DFT results

[PBEsol] YZrAg2 [Amm2] (remark: without LO-TO splitting): ω_max(Γ) = 179 cm-1